Computed values

Q: What does HSE give for Zr on Al's site in wurtzite AlN (space group P63mc) (charge +1)?
A: The nearest-neighbor Zr–N distance (3 N atoms) is 2.02 Å, the Zr–N bond-stretching stiffness for each of the 3 N atoms closest to Zr is 15.3 eV/Å², the interatomic distance r(Zr–N) to the 4th closest N atom is 2.06 Å and the bond-stretching force constant k between Zr and its 4th closest N atom is 12.0 eV/Å².